Calculated properties

Q: What does r2SCAN give for an O vacancy near the interface of amorphous HfO2 on amorphous InGaZn4O7 (2.0 Å into the amorphous InGaZn4O7 from interface 2, at a site bonded to 1 Ga + 1 In + 2 Zn) (remark: one site in one model; one charge is only metastable; the defect moves or rebonds away from this site; includes a wider rearrangement of the stack; not converged with the cell's size; a lower structure may be missing; the same calculation in HSE06 missed its lab check)?
A: The transition level above valence band of amorphous InGaZn4O7 (+2/+1) is 2.60 eV.